α-cristobalite SiO2(101) with 4.9 F per nm², C atom (bonded to 3 H and Si; one of 2 alike) of intact adsorbed SiMe2(NMe2)2, coverage 0.61 per nm² by HSE06 ΔSCF on r²SCAN+rVV10 geometries (remark: not checked against measurements) -> C 1s core-level binding energy minus that of C bonded to 3 H and one Si in SiMe2(NMe2)2(g) 0.99 eV
HfSiO$_{4}$ (hafnium orthosilicate) (I4$_{1}$/amd, no. 141), lanthanum atom occupying a hafnium lattice site complexed with a lanthanum atom occupying a hafnium lattice site, charge -1, spin 1/2, about C2h symmetry, nucleus: Si with 4 O at 1.60 to 1.61 Å, 1.61 Å from the atom with the most spin, mean of 2 alike by HSE06 (remark: the isotropic part lacks core polarization) -> isotropic part of the ²⁹Si hyperfine tensor 14.9 MHz, anisotropic part b of the silicon-29 hyperfine interaction (where A∥ = a + 2b) -0.45 MHz
aqueous conversion of [RuO2(C2H3O2)(OH)(H2O)] (trigonal bipyramidal, triplet, ligand bound by 1 carboxyl O) to [RuO(C2H3O2)(OH)3(H2O)] (octahedral, singlet, ligand bound by 1 carboxyl O), balanced by liquid water; ligand, in any protonation state: acetate by PBE0-D3(BJ)/SMD//B3LYP-D4 with no outer waters (remark: not checked against measurements) -> standard Gibbs energy change at 25 °C 34.0 kJ mol⁻¹
Ta$_{2}$AlC (P6$_{3}$/mmc, no. 194), tin atom occupying a carbon lattice site by RPBE on r²SCAN geometries (remark: not checked against measurements) -> heat of solution of tin (references: bulk Sn, diamond-phase carbon) 9.06 eV
W$_{2}$C (tungsten semicarbide) (P$\bar{3}$1m, no. 162), bound O–vacancy pair, with the vacancy on the W site,, O next to 3 W and 1 C by RPBE on rescaled r²SCAN geometries (remark: not checked against measurements) -> vacancy trapping energy of interstitial oxygen neglecting zero-point energy (positive when trapping is favorable) 1.43 eV, O–vacancy binding energy (relative to interstitial O, positive for attraction, with r2SCAN ZPE correction) 1.44 eV
2H-WSe$_{2}$:O (P63/mmc, 6.25% Se-site substitution, [O] = 2.0×10²¹ cm⁻³), bulk layered crystal, periodic array of neutral dopants, at the undoped r2SCAN+rVV10 lattice, no spin-orbit coupling by r²SCAN on r²SCAN+rVV10 geometries (remark: not checked against measurements) -> doping-induced shift of the lowest level of the split conduction band edge -0.075 eV, spectral weight of the lowest level formed by splitting of the conduction band edge E$_{c}$ 9 %, energy of the second-lowest split conduction-band-edge level in the doped crystal relative to the undoped edge 0.074 eV, spectral weight of the first excited sublevel of the split conduction band minimum (CBM) 48 %, ΔE on doping (3rd-lowest sublevel of the split CB edge) 0.163 eV, share of spectral weight in the third-lowest sublevel of the split CBM 16 %
rutile TiO2 with 1 B for Ti and 1 Ta for Ti in 16 formula units, lowest arrangement found, stress-free, space group P1, the ideal rutile cell's axes a ≤ b, single domain at 0 K and fixed strain by LDA (remark: the same calculation in r2SCAN+rVV10 missed its lab check; the rutile cell can't hold a distortion that may lower it; the cell is polar, so this may be a frozen ferroelectric's response; undoped rutile TiO2 comes out much too soft) -> minimum eigenvalue of the total (electronic + ionic) dielectric tensor 111, intermediate principal static relative permittivity 117, static dielectric constant κ along the highest-permittivity principal axis 158
step Ir(CH$_{2}$CHCH$_{2}$)$_{3}$* + O* → Ir(CH$_{2}$CHCH$_{2}$)$_{2}$(CH$_{2}$CCH$_{2}$)* + OH* on Ir(111) with a preadsorbed O coverage of 5.0 nm⁻², 1.61 nm² cell by rev-vdW-DF2 (remark: this method missed its lab check on clean surfaces' barriers; the clean surface's cell may differ in width) -> coverage-induced shift of the transition-state energy from its clean-surface value, both relative to the gas phase 0.10 eV
HF-mediated Si–Ge bond scission in the SiGe model cluster SiH$_{2}$(GeH$_{3}$)-GeH$_{3}$ in water, 4 further explicit waters, etchant at 1 mol/L, associative path by LC-ωPBE-D3(BJ)/SMD//B3LYP-D4 (remark: this method missed its lab check; the change with temperature is unreliable; a structure keeps a stray imaginary mode; ωB97M-V's barriers for Ge and SiGe are far above those from measured etch rates) -> log10 k (Eyring, per bond, k in s⁻¹, 80 °C, 1 M etchant) -5.5
an extra B atom in amorphous Ti42Si8N50, mean over cells, without zero-point energy by r2SCAN (remark: not checked against measurements; a most stable site has a host atom moved to another place, and a lower one may have been missed; the glass itself settled at a site, which makes this unsure; a cell of the glass isn't fully settled; a learned potential made the glass) -> dissolution energy at the most stable site, per atom, with α-rhombohedral B as reference -0.94 eV
monoclinic (P21/c) ZrO2 with Si on 3.12% of the cation sites and Ti on 3.12% of the cation sites, stress-free, one quasi-random Zr30SiTiO64 cell by HSE06 (remark: not checked against measurements) -> theoretical energy band gap (counting any defect levels) 4.89 eV
Rh (metallic rhodium) (Fm$\bar{3}$m, no. 225), suspended (110)-oriented film, 2.96 nm in thickness,, 22 atomic layers, 300 K, current along [1-10] by r2SCAN (remark: not checked against measurements; magnetic here, unlike the bulk, perhaps spuriously; functionals differ widely on its moments) -> ballistic electrical conductance per unit transverse length 68.0 G₀/nm, ballistic electrical conductance divided by cross-section area 1.78 ×10¹⁵ S/m², ballistic conductance per unit area relative to bulk 0.770, ratio of electrical conductivity to that of the bulk for a common constant relaxation time 0.650, relative contribution of the majority spin channel to the total ballistic conductance 55 %
H-covered Ge(001)-2×1, reaction SiHCl3(g) + H* → SiHCl2* + HCl(g) (exchange with a surface group; the molecule's Si atom gives one of its own H atoms to the leaving group, and takes the surface's) at a surface Sn atom next to Ge, 2.56 nm² cell by transition-state theory on rev-vdW-DF2//r²SCAN+rVV10 (remark: not checked against measurements) -> decadic logarithm of the rate per available site in 1/s, from the gas phase over the barrier, at 1 Torr and 300 °C -9.0, decadic logarithm of the rate per available site in 1/s, from the gas phase over the barrier, at 1 Torr and 400 °C -7.3, decadic logarithm of the rate per available site in 1/s, from the gas phase over the barrier, at 1 Torr and 500 °C -6.0, log10 k$_{int}$ (k$_{int}$ in s⁻¹, from an intermediate) at 300 °C -0.8, log10 k$_{int}$ (k$_{int}$ in s⁻¹, from an intermediate) at 400 °C 1.2, log10 k$_{int}$ (k$_{int}$ in s⁻¹, from an intermediate) at 500 °C 2.7
Nb adatom on free-standing monolayer 2H-WS$_{2}$ by HSE06 (remark: a charge is only barely stable) -> maximum stable charge state 2 e, q$_{min}$ (stable charge states) 0.00 e
pristine Ti(0001), Ru atom (in O2Ru; bonded to 2 O, and to 2 Ti of the surface) of reacted RuO4 (split into ORu (on Ti) and 3 × O (on Ti)), coverage 0.84 per nm² by PBEsol ΔSCF on r²SCAN+rVV10 geometries (remark: not checked against measurements; other products may be lower; less sure for a transition metal in a compound) -> Ru 3d5/2 BE shift from Ru with 4 bonded O neighbors in RuO$_{4}$ vapor (WF of the adsorbate-free surface added) -11.26 eV
Si(111), with one H on each top Si atom, etch step (*Si)SiBr3 + Br(g) → *Si• + SiBr4(g) (Br• breaking the last Si-Si back bond; once the site has reacted with 2 HBr), 1.15 nm² cell by rev-vdW-DF2//r²SCAN+rVV10 (remark: r2SCAN+rVV10 missed its lab check on barriers; its electronic state is in doubt; semilocal DFT tends to lower or remove radicals' barriers; the path was followed in a higher electronic state) -> E$_{TS}$ − E$_{products}$(ads) 2.41 eV